Simulation summary

| Compound | Space group | Case | Theory | Remark | Result |
|---|---|---|---|---|---|
| clean SrO-terminated tetragonal SrTiO₃(001) surface after substitution of 0.8 O nm⁻² by 2 F each | - | removal of one surface atom as SrF2(g), 1.21 nm² supercell | rev-vdW-DF2//r²SCAN+rVV10 | not checked against measurements; an upper bound | removal energy (at the easiest site found, with any ligands taken from the surface) 5.23 eV |
| IrAl | Pm3̄m | He interstitial (Heᵢ), in a 1 bar helium atmosphere, barring compound formation | RPBE on rescaled r²SCAN geometries | not checked against measurements; the real crystal is probably full of vacancies, unlike this ideal one | log10 of the solubility in He atoms per host atom (100 °C) -84.4; log10 of the solubility in He atoms per host atom (400 °C) -49.4; log10 of the solubility in He atoms per host atom (800 °C) -33.2 |
| a-In-Zn-O (cation ratio In:Zn = 1:2) | - | O atom (bonded to 4 Zn at 1.90 to 2.00 Å), quenched sample no. 7, free of defects | LAK on r²SCAN geometries | such values missed their lab check; a learned potential made the glass; the sign means little, as η is near 1 | quadrupole coupling C_Q of ¹⁷O -1.37 MHz |
| vacancy-compensated P21/c ZrO₂ with 12.5 cation% Al and 3.12% of the O sites empty (dopants filling adjacent cation layers in sequence, layer normal along c of the polar phase) | - | relaxed lattice, Zr₂₈Al₄O₆₂ simulation cell | PBEsol | - | mean static permittivity (at fixed strain) 19.6; lowest principal static permittivity (at fixed strain) 16.8; middle principal static permittivity (at fixed strain) 19.4; highest principal static permittivity (at fixed strain) 22.6 |
| CoF2(110) | - | reaction Co* + 2 F* + Sn(acac)2(g) → Co vacancy + CoF(acac)(g) + SnF(acac)(g) at a top Co atom (originally bonded to 5 F), 1.25 nm² cell | HSE06-D3(BJ)//r²SCAN+rVV10 | r2SCAN+rVV10 missed its lab check on which materials etch | overall reaction energy per atom removed 3.17 eV |
| the reaction NiCp(NO)* → Ni(Cp)* + NO* on Ni-terminated δ-Ni2Si(100) (axes b < a < c) | - | - | harmonic transition-state theory on r²SCAN+rVV10//rev-vdW-DF2 | the same calculation in rev-vdW-DF2 missed its lab check on barriers; an adsorbate's ring lies on the surface, and has nearly left its metal | log10 of the forward rate constant in s⁻¹ (200 °C) 7.0; log10 of the forward rate constant in s⁻¹ (300 °C) 8.2; log10 of the forward rate constant in s⁻¹ (400 °C) 9.1 |
| clean Si(111)-2×2 with adatoms | - | band of the symmetric Si-Cl stretch of Cl bonded to Si (mixed with the Si-Si stretch of SiH bonded to two Cl and Si; one mode per cell) at the reacting site after the step SiH2Cl2(g) → SiHCl2* + H* (at an adatom and the nearest rest atom (bare Si and bare Si)), 1.5 nm² surface cell | PBEsol | the product may have lower forms | mean length of the stretching bonds 2.061 Å |
| Al₂O₃ (amorphous, 7.2 surface F per nm²) | - | Si atom (bonded to 2 H and 2 I) of intact adsorbed SiH2I2, at a coverage of 0.90/nm² | HSE06 ΔSCF on r²SCAN+rVV10 geometries | its lab check passed, but had no case like this; one small patch, and a learned potential made the glass; the surface is metastable, as it has a lower form | core-level Si 2p3/2 binding energy (from the vacuum level of the adsorbate-free surface, calibrated to one measured line) 108.19 eV |
| bare (101̄0) surface of GaN | - | band of the antisymmetric Ga-N stretch of N bonded to three Ga and Hf (the 2nd highest in wavenumber of 3 such; 2 modes per cell) at the reacting site after the step Hf(NMe2)4 → Hf(NMe2)3* + NMe2*, 1.0 nm² surface cell | PBEsol | the product may have lower forms | mean length of the stretching bonds 1.984 Å |
| La₂O₃(0001) (hexagonal, hydroxylated, 10.0 OH/nm²) | - | band of the O-H stretch of hydrogen-bonded OH bonded to Hf and two La (one mode per cell) at the reacting site after the step O-HfCl3* + H2O → O-HfCl2(OH)* + HCl (earlier: HfCl4 binds at O-H and loses Cl as HCl), 1.2 nm² surface cell | PBEsol | one of several forms of this termination; the product may have lower forms | mean length of the stretching bonds 1.011 Å |
| hafnon (HfSiO₄) | - | Co substitutional on Hf (Co_Hf), charge 0, spin 5/2, about Cs symmetry, nucleus: O with 1 Si at 1.66 Å and 1 Hf at 2.15 Å, 2.78 Å from the atom with the most spin | HSE06 | - | isotropic ¹⁷O hyperfine coupling a -9.77 MHz; axial ¹⁷O hyperfine coupling b (A∥ = a + 2b) -23.4 MHz; quadrupole coupling eQVzz/h of ¹⁷O -12.8 MHz; field-gradient asymmetry η 0.66; net spin on the atom (in its Voronoi cell) 0.738 electrons; net s spin on the atom (in its PAW sphere) 0.012 electrons |
| sinoite (Si₂N₂O) | - | Al-P pair (Al_Si–P_Si), energetically preferred configuration in each charge state | HSE06 | the supercell may bias an open shell's anisotropy; not checked against measurements | slope of the formation energy with tensile biaxial strain in the (001) plane (charge +1, Fermi level at the valence band top) 12 meV/%; slope of the formation energy with tensile strain under uniaxial stress along [100] (charge +1, Fermi level at the valence band top) -4 meV/% |
| the reaction SiH3N(CH3)2* → SiH2N(CH3)2* + H* on Si-terminated C54-TiSi2(111) precovered with 3.7 N(CH3)2 per nm² | - | 1.36 nm² cell | optB88-vdW//rev-vdW-DF2 | the same calculation in rev-vdW-DF2 missed its lab check on clean surfaces' barriers; the layer rearranges into a higher form than its reference, and a lower one may exist; any barrier to entering the layer is left out | energy of the transition state relative to the gas-phase reactant 0.09 eV |
| Nb₂N | P3̄1m | V_N–O complex, minimum-energy V_N site, O neighbors: 6 Nb | r²SCAN | - | vibrational energy ħω of O in the fixed host (lowest of three modes) 52 meV; vibrational energy ħω of O in the fixed host (middle of three modes) 56 meV; vibrational energy ħω of O in the fixed host (highest of three modes) 56 meV |
| a-Ga-Zn-O (cation ratio Ga:Zn = 1:1) | - | O atom (bonded to 1 Ga and 2 Zn; 2.97 Å from the defect) at interstitial H (charge +1; as a hydroxyl; nearest metals Zn at 2.4 Å, Zn at 2.5 Å, Zn at 2.5 Å, Ga at 3.0 Å and Zn at 3.0 Å) | r²SCAN | not checked against measurements; a learned potential made the glass; without the cell's charged background, about 0.2 eV higher per unit of positive charge; with the core hole its sign may differ | initial-state O 1s binding-energy shift (relative to its element's mean in the defect-free film) -0.52 eV; initial-state O 1s binding-energy shift (relative to the same atom without the defect) 0.05 eV |
| gas-phase formation of W(HCOO)(CH₃)₅ and CH₄ from W(CH₃)₆ and HCOOH by protonolysis | - | - | ωB97X-D3(BJ) | - | reaction entropy at 298 K and 1 bar -48.5 J/(mol K); zero-point contribution to the reaction enthalpy 1.2 kJ/mol |